First-principles data

## NaTl2InBr4 (#10)
DFT (PBEsol) results
formation energy: -1.02 eV/atom

## Sr2Mg2SeS3 (#25)
optB88-vdW results
formation energy: -2.06 eV/atom